Calculated properties

hydrogenated amorphous silicon carbide (SiC:H) with 42% H (modelled as Si40C44H60), reaction Si-C + HCl → Si-Cl + H-C of one molecule with one Si-C bond, at one 1.88 Å bond picked for a low transition state, with the attacked Si bonded to 3 C and 1 Si, and the leaving C to 2 H and 2 Si at angles of 111°, 111° and 112° to the bond, in the product by r2SCAN+rVV10 (remark: the glass is a bond-switching model) => distance from the attacked Si to the leaving C 3.47 Å, distance from the attacked Si to the molecule's Cl 2.13 Å, distance from the molecule's Cl to the transferred H 2.88 Å, distance from the leaving C to the transferred H 1.09 Å